Task: estimate the r2SCAN+U shifted to the HSE06 gap result for Ba5Co4MnO14 in P21, No. 4.
Answer: calculated onset–gap separation (E_onset − E_gap) 0.09 eV, absorption threshold for vertical transitions at α = 10 μm⁻¹ 2.75 eV, direct-transition absorption coefficient α(589 nm) 5.9 per μm and photovoltaic efficiency limit of a 0.5 μm film from direct optical transitions 23.0 %